First-principles data

Compound	Symmetry	Method	Result
VCoPt2	P4/mmm	r²SCAN + spin-orbit coupling	magneto-crystalline anisotropy energy E_MCA -0.30 meV per magnetic atom
LaNi4Pt	Cmmm	r²SCAN + spin-orbit coupling	magneto-crystalline anisotropy energy E_MCA 0.037 meV per magnetic atom; μ₀H_a 2.8 T
ThCrB4	Pbam	r²SCAN + spin-orbit coupling	magneto-crystalline anisotropy energy E_MCA 0.0042 meV per magnetic atom
Sc2Co3Pt	P63/mmc	r²SCAN + spin-orbit coupling	magneto-crystalline anisotropy energy E_MCA 0.39 meV per magnetic atom